DFT results

Formula & Symmetry & System & Theory & Remark & Result \\
\hline
Pca2₁ HfO$_{2}$ with 6.25% Gd on cation sites, compensated by vacancies on 1.56% of O sites & - & (111) epitaxial film, biaxial strain of -3%, alloy modelled by one Hf$_{30}$Gd$_{2}$O$_{63}$ SQS, spatially uniform switching by oxygen transit through the metal planes, via Pbcm & HSE06 on r²SCAN+rVV10 geometries & 4f levels left out & calculated E$_{gap}$ (at the transition state) 4.7 eV \\
the aqueous conversion of [Mn(CH2N5)(OH)(H2O)4] (distorted octahedral, sextet, ligand bound by 1 ring N) to [Mn(CH2N5)(OH)(H2O)3] (trigonal bipyramidal, sextet, ligand bound by 1 ring N) & - & balanced by liquid water; ligand, in any protonation state: 5-aminotetrazolate & LC-ωPBE-D3(BJ)/SMD//B3LYP-D4 with no outer waters & not checked against measurements & standard Gibbs energy change at 25 °C -14.5 kJ/mol \\
Rh_Si defect 4.6 Å beneath the Si/Ti-terminated (131) surface of C54 TiSi$_{2}$ & - & crystal axes a, b, c in order of increasing length & rev-vdW-DF2 & - & Δz of Rh from the topmost clean-surface atoms (positive outward) -4.54 Å; distance of Rh from the ideal lattice position 0.10 Å; shortest d(Rh–Si) 2.51 Å; shortest d(Rh–Ti) 2.55 Å; q$_{Bader}$(Rh) -0.99 e; maximum host-atom displacement 0.11 Å \\
H-terminated AlN(0001)-(2×2) with N adatoms & - & reaction H(g) + H* → H2(g) (abstraction by a radical) at a surface N adatom, periodic surface cell, 1.00 nm² & transition-state theory on RPBE//r²SCAN+rVV10 & r2SCAN+rVV10 missed its lab check on barriers & lg(r/s⁻¹) per free surface site, gas → TS, 1 Torr, 1100 °C 4.2; lg(r/s⁻¹) per free surface site, gas → TS, 1 Torr, 1350 °C 4.5; lg(r/s⁻¹) per free surface site, gas → TS, 1 Torr, 1600 °C 4.7 \\
hydroxylated h-La$_{2}$O$_{3}$(0001) (10.0 OH nm⁻²) & - & band of the O-H stretch of weakly hydrogen-bonded OH bonded to three La (one mode per cell) at the reacting site after the step O-H* + SiMe3(NMe2) → O-SiMe3* + HNMe2, supercell cross-section 1.2 nm² & r²SCAN+rVV10 & one of several forms of this termination; the product may have lower forms & average length of the bonds undergoing the stretching vibration 0.963 Å; longitudinal interatomic force constant (Cartesian IFC) of the bond 49.2 eV/Å²; HB length (H...C) 2.47 Å \\
In-Ga-Zn oxide (amorphous, 3:2:1 metal atomic ratio) & - & In atom (with a share of the trapped electrons; neighbours O at 2.10, 2.28 and 2.33 Å; H at 1.86 Å; nearest metal Ga at 2.60 Å; 1.84 Å from the defect) at an O vacancy with one H 2.3 Å away (charge -1; as H on metal; the missing O was bonded to 2 In and 2 Ga; the metals nearest to the vacant site are In at 1.8 Å, Ga at 2.2 Å, In at 2.4 Å, Ga at 2.4 Å and In at 2.8 Å) & LAK on r²SCAN geometries & such values missed their lab check, which had only other elements; a learned potential made the glass; metals trap two of the electrons, and in HSE06 such forms are almost never as stable as charge +1 & C_Q (e²qQ/h) of ¹¹⁵In -391 MHz; quadrupole asymmetry parameter η 0.40 \\
vapor-phase ligand metathesis of RuOF$_{4}$ with AlH(CH$_{3}$)$_{2}$ giving RuH(O)F$_{3}$ and Al(CH$_{3}$)$_{2}$F & - & - & PW6B95-D3(BJ)//ωB97X-D3(BJ) & not checked against measurements; a species has a lower, rearranged form & H(products) − H(reactants) at 298 K -231.0 kJ/mol \\
vertically stacked bilayer of ZrSSe over ZrS$_{2}$ (ZrSSe ordered S-Zr-Se from below) in AbC AbC stacking & - & registry given bottom first, anions in caps, strained to a shared lattice constant a & r²SCAN+rVV10 & not checked against measurements & E$_{v}$(Γ) vs. top-surface vacuum level -6.199 eV; proportion of the valence-band-edge state localised in layer 1 from the bottom 0.00 %; proportion of the valence-band-edge state localised in layer 2 from the bottom 100 %; M-point conduction-band minimum (CBM) measured from the upper-surface vacuum level -5.320 eV; fraction of the CBM state localized on layer 1 from the bottom 78 %; fraction of the CBM state localized on layer 2 from the bottom 22 % \\
elementary step Ru(acac)2(CO)$_{2}$* → Ru(acac)2(CO)* + CO* on Ru(10$\bar{1}$5) with 8.9 H nm⁻² preadsorbed & - & 1.69 nm² cell, acac: acetylacetonate & harmonic transition-state theory on RPBE//rev-vdW-DF2 & any barrier to entering the layer is left out; may be too fast, as any rise to the separated fragments isn't counted & log₁₀ of the reaction probability per gas-surface collision at 300 °C, without blocking by the layer -17.3 \\
H-capped 4H-SiC(0001) with 9.2 H per nm² swapped for Cl (one H on every top Si before exchange) & - & 0.98 nm^2 surface supercell & rev-vdW-DF2//r²SCAN+rVV10 & a rebuilt layer, which a real surface needn't reach; on the hexagonally stacked one of this polytype's two terraces; r2SCAN+rVV10 missed its lab check on level shifts & vacuum level shift relative to the unmodified surface, referenced to the electrostatic potential deep in the slab 0.57 eV \\
reaction Ni(CH$_{2}$CHCH$_{2}$)$_{2}$* → Ni(CH$_{2}$CHCH$_{2}$)(CH$_{2}$CHCH)* + H* on Ni-terminated δ-Ni$_{2}$Si(100) (axes b < a < c) precovered with 2.9 N(CH$_{3}$)$_{2}$ per nm² & - & cell cross-section 1.05 nm^2 & RPBE//rev-vdW-DF2 & the layer rearranges into a higher form than its reference, and a lower one may exist & E$_{TS}$ relative to the gas-phase reactant 1.81 eV \\
zinc-blende SiGe & - & point defect Co$_\text{Si}$, an ordered alloy, charge 0, spin 1/2, about C3v symmetry, nucleus: Co with 4 Ge at 2.35 to 2.40 Å, part of the defect and with the most spin & HSE06 & transition-metal guests' couplings missed their lab check; may be spin-contaminated; the orbital term is left out, and may be large & A$_{iso}$(⁵⁹Co) -116 MHz; axial hyperfine interaction constant b for Co-59 (A∥ = a + 2b) 58.8 MHz \\
SiCl$_{2}$F$_{2}$ adsorbed on Si-terminated ZrSi$_{2}$(021) (c < a < b) & - & - & detailed balance with unit sticking on optB88-vdW//rev-vdW-DF2 & the same calculation in rev-vdW-DF2 missed its lab check on binding energies & log10 k$_{des}$ (s⁻¹) at 200 °C 12.4; log10 k$_{des}$ (s⁻¹) at 300 °C 13.0; log10 k$_{des}$ (s⁻¹) at 400 °C 13.3 \\
bare (111)-oriented platinum surface & - & ordered monolayer of the carboxylic acid C12H22O2 (R-COOH → RCOO* + ½ H2, R = undec-10-enyl), 5 molecules/nm², 1 per cell & optB88-vdW on rev-vdW-DF2 geometries & not checked against measurements; noisy by about 0.05 eV & bare-surface work function Φ$_{0}$ 5.99 eV \\
F⁻-containing aqueous H$_{2}$O$_{2}$ oxidation of Si(OH)F$_{2}$-CH$_{2}$SiH$_{3}$ at its Si-C bond (cluster model of SiC or SiCO) & - & stepwise oxidation mechanism, with 3 additional explicit waters, etchant as a preformed complex at 1 M & PBE0-D3(BJ)/SMD//B3LYP-D4 & this method missed its lab check & Gibbs free energy of association of the separated reactants into the reactant complex at 25 °C 6.7 kJ/mol; ΔG of TS1 for Si-F bond formation at 25 °C with respect to the separate reactants 29.4 kJ/mol; relative free energy ΔG of the adduct IM1 at 25 °C (separated reactants taken as zero) 1.2 kJ/mol; relative Gibbs energy of TS2 at 25 °C (forming Si–O bond, 3 H transfers, separated reactants = 0) 70.5 kJ/mol; Gibbs energy ΔG of the 2nd intermediate (addition complex) relative to the infinitely separated reactants at 25 °C 46.1 kJ/mol; Gibbs energy of the third transition state relative to the separated reactants (C-O forms, Si-C breaks, O-O breaks and H transfer, 25 °C) 117.1 kJ/mol \\
Cl-terminated Si(100)-(2×1), one Cl per dimer atom & - & etch step Cl(g) → Cl (on its neighbour Si), with the surface's Si-Si parted (the first reaction of Cl• near the C-Si back bond of (*Si)2CCl2; once the site has reacted with 1 Cl2; C in place of the reacting Si atom), 1.18 nm^2 surface supercell & RPBE//r²SCAN+rVV10 & r2SCAN+rVV10 missed its lab check on barriers; a lower path may exist; a structure isn't fully relaxed; another bond may react more easily; includes the strain of a crowded layer; its electronic state is in doubt; semilocal DFT tends to lower or remove radicals' barriers; the etchant has already bound at the start; the path was followed in a higher electronic state; the saddle may be that of another motion & energy barrier from the adsorbed state 0.28 eV; overall barrier (largest rise from any state to a later one) 0.28 eV \\
Rh(Me-amd)(CO)$_{2}$(g) + HBr(g) → RhBr(CO)$_{2}$(g) + HMe-amd(g) & - & HMe-amd: N,N'-dimethylacetamidine, Me-amd: N,N'-dimethylacetamidinate & ωB97X-D3(BJ) & - & interatomic distance R(Rh-Br) of the newly created bond in the first product 2.37 Å; Mayer bond order of the new Rh-Br bond in the first product 0.84; Hirshfeld partial charge on the Rh atom of the first product 0.24 e; distance between the newly bonded H and N atoms in the second product 1.00 Å; BO_Mayer(H–N) of the new bond in product 2 0.97 \\
gas-phase reaction HfF(OMe)3 → HfF(OMe)2 + OMe & - & - & a collision-limit estimate on r²SCAN-D4//PBE0-D3(BJ) & not checked against measurements & log10 of an upper bound on the high-pressure rate constant in s⁻¹ at 200 °C -31.9; log10 of an upper bound on the high-pressure rate constant in s⁻¹ at 300 °C -22.9; log10 of an upper bound on the high-pressure rate constant in s⁻¹ at 400 °C -16.5 \\
diffusive transport of chlorine along the Σ3[1$\bar{1}$0](112) symmetric tilt GB in tungsten (bcc) & - & - & r²SCAN & this method missed its lab check & excess energy of Cl on a substitutional site over the most favorable Cl configuration there 0.00 eV; energy of substitutional Cl paired with an W-site vacancy, relative to the lowest-energy Cl state there 1.44 eV \\
Rh (rhodium) & Fm$\bar{3}$m & decohesion at a (111) layer of tantalum atoms substituting for rhodium, Γ_Ta = 4.0 nm⁻² (1 per 4 primitive 2D cells), cell charge q = 0, cleaved between atomic planes spaced by 2.19 Å & RPBE on rescaled r²SCAN geometries & not checked against measurements; may be of another magnetic state & energy per unit cross-sectional area to cleave into two relaxed surfaces 3.98 J m⁻² \\
rutile TiO2 & P42/mnm & Mo on Ti's site, net spin 1 μB at charge +1 and 2 μB at charge 0 & HISS + one-dimensional multiphonon theory with HSE06 coupling & depends on the cell's size; from an extrapolated curve; other routes probably dominate; such values missed their lab check badly, and real capture can be far faster & direct non-radiative multiphonon capture cross-section for electrons at 300 K, defect initially in charge state +1 1.9e-17 cm² \\
amorphous In-Ga oxide (In:Ga = 1:1) & - & Ga atom (bonded to 4 O; 3.03 Å from the defect) at an O vacancy with one H 2.6 Å away (charge -1; as H on metal; the missing O was bonded to 2 In and 1 Ga; the metals nearest to the vacant site are Ga at 1.6 Å, In at 1.9 Å, In at 2.0 Å, Ga at 3.6 Å and In at 3.7 Å) & r²SCAN & not checked against measurements; a learned potential made the glass; metals trap two of the electrons, and in HSE06 such forms are almost never as stable as charge +1; without the cell's charged background, about 0.2 eV higher per unit of positive charge; with the core hole its sign may differ & Ga 1s binding energy shift in the initial-state approximation, relative to the Ga mean in the pristine film -0.30 eV; initial-state contribution to the Ga 1s binding energy shift, referenced to the same atom with no defect present -0.06 eV \\
a-In-Ga-O (cation ratio In:Ga = 1:2) & - & O atom (bonded to 1 In and 2 Ga at 1.83 to 2.05 Å), undefected host, quenched structure no. 6 & LAK on r²SCAN geometries & such values missed their lab check; a learned potential made the glass & C_Q (e²qQ/h) of ¹⁷O 5.29 MHz \\
HfSiO4 & I41/amd & F on O's site next to interstitial H, charge -1, spin 1/2, about C1 symmetry, nucleus: O with 1 Si at 1.65 Å and 2 Hf at 2.16 to 2.22 Å, 4.43 Å from the atom with the most spin & HSE06 & this charge is never the stable one & isotropic ¹⁷O HFCC -9.32 MHz; uniaxial hyperfine constant b of the oxygen-17 nucleus (A∥ = a + 2b) -0.36 MHz; spin density integrated over the atom's Voronoi cell 0.002 electrons; N$_{s}$↑ − N$_{s}$↓ in the atom's PAW sphere 0.001 electrons \\
reaction Al(dmap)Cl2* → AlCl2* + dmap* on Al/Cu-terminated η2-CuAl(001) (axes b < c < a) & - & dmap: 1-dimethylamino-2-propoxide & RPBE//rev-vdW-DF2 & this method puts whole depositions too far uphill & reaction energy relative to isolated adsorbed species, without coadsorbate interactions 0.35 eV \\
glassy LaAlO$_{3}$ & - & one Ar atom, at one cell's bottleneck, in a ring of 5 Al and 5 O atoms, centred 1.63 Å from the nearest atom of the undisturbed glass, closest contact Ar to O 2.51 Å & rev-vdW-DF2 on r²SCAN+rVV10 geometries & not checked against measurements; a learned potential made the glass; bonds of the glass change; one of the path's saddles is unconfirmed, so the barrier may be too low & bottleneck energy of the easiest permeation path through the glass, relative to the permeant in vacuum 3.21 eV; overall diffusion barrier along the optimal minimum-energy path (MEP) through the glass, referenced to the lowest-energy site 2.58 eV \\
an extra H atom in amorphous W2C & - & in one cell, at the most stable site, with nearby atoms W 1.86, W 1.86, W 1.89 Å away, without zero-point energy & PBEsol on rescaled r²SCAN geometries & not checked against measurements; a learned potential made the glass & dissolution energy per atom from gaseous H$_{2}$ at the most stable site -0.38 eV \\
In-Ga-Zn oxide (amorphous, 2:1:3 metal atomic ratio) & - & In atom (with a share of the trapped electrons; neighbours O at 2.08, 2.30, 2.30, 2.37 and 2.51 Å; nearest metal In at 2.72 Å; 4.16 Å from the defect) at interstitial H (charge -1; as a hydroxyl; nearest metals Ga at 2.3 Å, Zn at 2.6 Å, Ga at 2.6 Å, In at 2.8 Å and In at 2.8 Å) & HSE06 on r²SCAN geometries & such values missed their lab check, which had only other elements; a learned potential made the glass; metals trap two of the electrons, and in HSE06 such forms are almost never as stable as charge +1; includes a lasting rearrangement of the glass & C_Q (e²qQ/h) of ¹¹⁵In -466 MHz; quadrupole asymmetry parameter η 0.33 \\
loss of one F ligand from Al(CH$_{3}$CH(CH$_{2}$)CH$_{3}$)F$_{2}$* to form Al(CH$_{3}$CH(CH$_{2}$)CH$_{3}$)F* and F* on NiAl(100) with Al termination & - & - & rev-vdW-DF2 & this method puts whole depositions too far uphill & reaction energy relative to isolated adsorbed species, without coadsorbate interactions 0.11 eV \\
rearranged F,NH-containing a-Si$_{3}$N$_{4}$ surface after replacement of 3.4 N per nm² by 3 F per N & - & removal of one surface atom as SiF4(g), 1.16 nm^2 surface supercell & rev-vdW-DF2//r²SCAN+rVV10 & not checked against measurements; a rebuilt layer, which a real surface needn't reach; an upper bound; one patch of a glass that a learned potential made & minimum removal energy over the sites sampled, any ligands coming from the surface 2.57 eV \\
freestanding (100)-oriented HfO$_{2}$ thin film 6 cation layers thick, cut from the ferroelectric orthorhombic Pca2_1 phase & - & polarization axis c, 1×2 in-plane supercell, no surface passivation, 2 Hf replaced by Sm plus 1 O vacancy per 51 Å², substitution one cation layer below the outermost & one-shot HSE06 on r²SCAN+rVV10 orbitals and geometries & the same calculation in r2SCAN+rVV10 missed its lab check; the doped film is only metastable with the dopants in the middle; includes a rearrangement of a face with the dopants in the middle & segregation energy from the film center, negative if favorable -0.132 eV per Sm \\
NbSi$_{2}$ (niobium disilicide) & P6$_{2}$22 & Ge diffusion by exchange with a vacancy, substitutional on the Si site, paired with V_Si & RPBE on r²SCAN geometries & not checked against measurements & solute–vacancy binding enthalpy at 0 K (positive when the pair is bound) 0.17 eV \\